First-principles data

Within transition-state theory on r2SCAN+rVV10, Si2Cl6 adsorbed on a full inhibitor layer of butanethiol (bound by BuSH → C4H9S* + ½ H2; 6.1 per nm²), less one molecule per cell, on W(110) (clean surface) (1.48 nm² surface unit cell, gas-phase pressure of 10 Pa) (remark: not checked against measurements; the reference layer relaxed to a lower form; with estimated vibrations) is found to have a log₁₀ of the equilibrium fractional surface coverage of the undissociated molecule at 400 °C, reactions excluded of -9.7. (cyclopentadienyl)tris(dimethylamido)hafnium adsorbed on OH-terminated wz-CoO(0001), 5.7 bridge-bonded OH per nm², a model for cobalt's native oxide (1.40 nm² surface unit cell, gas-phase pressure of 10 Pa) was studied in transition-state theory on optB88-vdW//r2SCAN+rVV10 (remark: not checked against measurements; includes a rearrangement of the surface; this method nearly closes the oxide's gap), where its log₁₀ of the equilibrium fractional surface coverage of the undissociated molecule at 250 °C, reactions excluded equals -4.7. Within transition-state theory on HSE06-D3(BJ)//r2SCAN+rVV10, tricarbonyl(trimethylenemethane)ruthenium adsorbed on a full inhibitor layer of butanethiol (bound by BuSH + F* → C4H9S* + HF; 4.2 per nm²), less one molecule per cell, on a-HfO2 (F coverage: 6.7 nm⁻²) (1.19 nm² surface unit cell, gas-phase pressure of 10 Pa) (remark: not checked against measurements; one patch of a glass that a learned potential made; the slab has a lower form; with estimated vibrations) is found to have a log₁₀ of the equilibrium fractional surface coverage of the undissociated molecule at 250 °C, reactions excluded of -7.1. Within transition-state theory on r2SCAN+rVV10, Mo(CO)6 adsorbed on a full inhibitor layer of thiophene (bound by thiophene → C4H3S* + ½ H2; 3.9 per nm²) on clean TiN(100) (1.78 nm² surface unit cell, gas-phase pressure of 10 Pa) (remark: not checked against measurements; its electronic state is in doubt; with estimated vibrations) is found to have a log₁₀ of the equilibrium fractional surface coverage of the undissociated molecule at 250 °C, reactions excluded of -7.4. Within transition-state theory on rev-vdW-DF2//r2SCAN+rVV10, Co(CO)3(NO) adsorbed on amorphous SiO2 film surface with an areal OH density of 4.1/nm² (1.45 nm² surface unit cell, gas-phase pressure of 10 Pa) (remark: not checked against measurements; one patch of a glass that a learned potential made; the slab has a lower form) is found to have a log₁₀ of the equilibrium fractional surface coverage of the undissociated molecule at 250 °C, reactions excluded of -8.8. Within transition-state theory on r2SCAN+rVV10, tricarbonyl(trimethylenemethane)ruthenium adsorbed on a full inhibitor layer of (dimethylamino)trimethylsilane (bound by SiMe3(NMe2) + H* → SiC3H9* + C2H7N; 2.8 per nm²), less one molecule per cell, on hydroxylated w-ZnO(0001) with 5.6 bridging OH nm⁻² (1.44 nm² surface unit cell, gas-phase pressure of 10 Pa) (remark: not checked against measurements; the polar slab has an unscreened field; with estimated vibrations) is found to have a log₁₀ of the equilibrium fractional surface coverage of the undissociated molecule at 250 °C, reactions excluded of -6.2. Within transition-state theory on rev-vdW-DF2//r2SCAN+rVV10, H2 adsorbed on amorphous WO3 with 4.1 OH per nm² (a model of tungsten's native oxide), carrying the product of Ru(PhEt)(Et-chd) → Ru(PhEt)* + Et-chd (1.46 nm² cell, gas at 10 Pa) (remark: not checked against measurements; its electronic state is in doubt; one patch of a glass that a learned potential made; the precursor's own reaction is doubtful) is found to have a log₁₀ of the equilibrium fractional surface coverage of the undissociated molecule at 250 °C, reactions excluded of -7.8. Within transition-state theory on rev-vdW-DF2//r2SCAN+rVV10, tetrakis(dimethylamido)hafnium adsorbed on a full inhibitor layer of aniline (bound by aniline → C6H6N* + ½ H2; 3.7 per nm²), less one molecule per cell, on Cu(110) (clean surface) (1.08 nm² surface unit cell, gas-phase pressure of 10 Pa) (remark: not checked against measurements; with estimated vibrations) is found to have a log₁₀ of the equilibrium fractional surface coverage of the undissociated molecule at 250 °C, reactions excluded of -8.5. (1-ethyl-1,4-cyclohexadiene)(ethylbenzene)ruthenium adsorbed on bare a-Al2O3 (1.11 nm² surface unit cell, gas-phase pressure of 10 Pa) was studied in transition-state theory on rev-vdW-DF2//r2SCAN+rVV10 (remark: this method missed its lab check on desorption; crowded by its periodic images; includes a rearrangement of the surface; one patch of a glass that a learned potential made), where its log₁₀ of the equilibrium fractional surface coverage of the undissociated molecule at 250 °C, reactions excluded equals -0.2. Within transition-state theory on HSE06-D3(BJ)//r2SCAN+rVV10, bis(cyclopentadienyl)ruthenium adsorbed on Si(100)-(2×1), with one OH and one H on each dimer, and every OH on the same side of the row (1.18 nm² cell, gas at 10 Pa) (remark: not checked against measurements) is found to have a log₁₀ of the equilibrium fractional surface coverage of the undissociated molecule at 250 °C, reactions excluded of -5.1. MoF6 adsorbed on a full inhibitor layer of butylphosphonic acid (bound by BuPO3H2 → PC4H10O3* + ½ H2; 5.9 per nm²) on Mo(110) (clean surface) (1.54 nm² surface unit cell, gas-phase pressure of 10 Pa) was studied in transition-state theory on optB88-vdW//r2SCAN+rVV10 (remark: not checked against measurements; each molecule is taken to wait as the bound ion; the adsorbed precursor is ionized, so this holds only at about one per cell; with estimated vibrations), where its log₁₀ of the equilibrium fractional surface coverage of the undissociated molecule at 400 °C, reactions excluded equals -1.3. Within transition-state theory on r2SCAN+rVV10, bis(cyclopentadienyl)cobalt adsorbed on a full inhibitor layer of butanethiol (bound by BuSH → C4H9S* + ½ H2; 5.7 per nm²) on bare Ru(0001) (1.57 nm² cell, gas at 10 Pa) (remark: not checked against measurements; with estimated vibrations) is found to have a log₁₀ of the equilibrium fractional surface coverage of the undissociated molecule at 250 °C, reactions excluded of -8.3.